We ran AM05 on ordered Hf0.5Ti0.5O2 in Pmc21 (+0.75% biaxial strain in the (100) plane) and found that its electron band mass is 1.51 mₑ.
When ordered Sn0.25Si0.75O2 in P3 (+3% biaxial strain in the (0001) plane, other dimensions held) is calculated with DFT-PBEsol, the electron band mass is 0.77 mₑ.
When α-NaAlO2 in R-3m (+0.5% uniaxial strain along [1-100]) is calculated with DFT-PBEsol, the electron band mass is 0.39 mₑ.
When C2SiTi in P3m1 is calculated with AM05 (remark: doubtful), the electron band mass is 0.91 mₑ.
When Sc2Ge2Te5 in P-3m1 (+3% biaxial strain in the (0001) plane, other dimensions held) is calculated with DFT (LDA), the electron band mass is 1.02 mₑ.
When InGaAl4N6 in P3m1 (at 5 GPa) is calculated with DFT-PBEsol, the electron band mass is 0.32 mₑ.
We ran PBE+D3(BJ) on ordered In0.25Ga0.75Te0.125Se0.875 in P3m1 (+1.8% shear strain between [1-100] and [0001]) and found that its electron band mass is 0.08 mₑ.
When ordered Zr0.5Hf0.5O2 in I-4m2 is calculated with DFT-PBEsol, the electron band mass is 0.63 mₑ.
We ran non-SCC DFTB+LJ (tight binding) on a nanosheet of MoS2 (+0.5% uniaxial strain along a shortest lattice vector) and found that its electron band mass is 0.59 mₑ.
We ran DFT (r2SCAN) on Cu3NbO2S2 in Cmm2 and found that its electron band mass is 0.46 mₑ.
We ran DFT-PBEsol on Nb2O5 in P2/m (-3% uniaxial strain along [010], other dimensions held) (remark: doubtful) and found that its electron band mass is 0.67 mₑ. When Nb2O5 (α) is measured, the electron mass is 4 m_e (oxygen-deficient, n-type, Seebeck effect).
We ran DFT (LDA) on cubic perovskite O3PbTi (remark: doubtful) and found that its electron band mass is 0.61 mₑ.
We ran DFT-PBE on Pb3ZrTi2O9 in P4mm (+2% biaxial strain in the (001) plane, other dimensions held) and found that its electron band mass is 0.88 mₑ.
When Ba2SrTi3O9 in Cmmm (+1.6% uniaxial strain along [100], other dimensions held) is calculated with DFT (r2SCAN) (remark: doubtful: the result may have an error that comes from the set-up or the analysis), the electron band mass is 0.64 mₑ.
When C2O6Sn in C2 (+0.75% shear strain between [001] and [010]) is calculated with DFT-PBEsol, the electron band mass is 0.66 mₑ.
When cubic perovskite CaO3Sn is calculated with RPBE, the electron band mass is 0.16 mₑ.
We ran PBE+D3(BJ) on MgO3Zn2 in Cmc21 (+3% biaxial strain in the (001) plane, other dimensions held) and found that its electron band mass is 0.22 mₑ.
We ran DFT-PBEsol on MgAl2TiO6 in P4/mmm (remark: doubtful) and found that its electron band mass is 0.91 mₑ.
When ordered AlP0.25As0.5Sb0.25 in P3m1 is calculated with DFT-PBEsol, the electron band mass is 0.16 mₑ.
We ran DFT (LDA) on ordered W0.5Mo0.5S2 in Pm (+1.5% biaxial strain in the (001) plane) and found that its electron band mass is 0.59 mₑ.
When ordered Ga0.4Al0.6Sb in Imm2 (-1.5% biaxial strain in the (100) plane) is calculated with rSCAN, the electron band mass is 0.17 mₑ.
We ran DFT (r2SCAN) on ordered ZnGeAs0.5P1.5 in C2 (at 3 GPa) and found that its electron band mass is 0.37 mₑ.
When InGaSTe in Pmn21 (+1.5% uniaxial strain along [100]) is calculated with revPBE+D3(BJ), the electron band mass is 0.24 mₑ.
We ran DFT (LDA) on Si3GeP4SeO in P1 and found that its electron band mass is 0.31 mₑ.